TlNaBr3 (space group C2/c, monoclinic) / r²SCAN+rVV10 / average Bader volume of Na: 10.7 Å³ / average Bader volume of Tl: 25.8 Å³ / average Bader volume of Br: 40.0 Å³
Mo4ZrSc (space group F-43m, cubic) / DFT-r2SCAN / average Bader volume of Sc: 11.1 Å³ / average Bader volume of Zr: 15.5 Å³ / average Bader volume of Mo: 20.6 Å³
NaAgRhF6 (space group P42nm) / DFT-r2SCAN / average Bader volume of Na: 8.2 Å³ / average Bader volume of Ag: 17.9 Å³ / average Bader volume of Rh: 11.1 Å³ / average Bader volume of F: 14.9 Å³
FeIn2SnO6 (space group P1) / r²SCAN+U / average Bader volume of Fe: 10.0 Å³ / average Bader volume of In: 12.0 Å³ / average Bader volume of Sn: 10.2 Å³ / average Bader volume of O: 13.0 Å³
Na3Y2PuSe6 (space group C2/m) / r²SCAN+rVV10 / average Bader volume of Na: 9.5 Å³ / average Bader volume of Y: 15.2 Å³ / average Bader volume of Pu: 21.3 Å³ / average Bader volume of Se: 37.8 Å³
Y8Sr (space group Fmmm, orthorhombic) / DFT-r2SCAN / average Bader volume of Sr: 24.5 Å³ / average Bader volume of Y: 35.7 Å³
NiK6Cl8 (space group Fm-3m, cubic) / r²SCAN+U+rVV10 / average Bader volume of K: 21.0 Å³ / average Bader volume of Ni: 10.8 Å³ / average Bader volume of Cl: 34.1 Å³
CoHfP (space group Pnma, orthorhombic) / DFT-r2SCAN / average Bader volume of Hf: 12.4 Å³ / average Bader volume of Co: 11.6 Å³ / average Bader volume of P: 16.2 Å³